DFT results

* HfTa3N6 (20-1) surface in P21/m, no. 11: r²SCAN E_vac − E_F 4.00 eV